First-principles data

We ran r²SCAN on an In atom (bonded to 6 O; 3.23 Å from the defect) at interstitial H (charge -1; as H on metal; nearest metals Zn at 1.6 Å, Zn at 1.7 Å, In at 3.2 Å, In at 3.2 Å and Ga at 3.3 Å) in InGaZnO₄ (amorphous) (remark: not checked against measurements; a learned potential made the glass; usually not the lowest form at this charge; without the cell's charged background, about 0.2 eV higher per unit of positive charge; with the core hole its sign may differ) and found that its initial-state In 1s binding-energy shift (relative to its element's mean in the defect-free film) is -0.11 eV and its initial-state In 1s binding-energy shift (relative to the same atom without the defect) is 0.22 eV.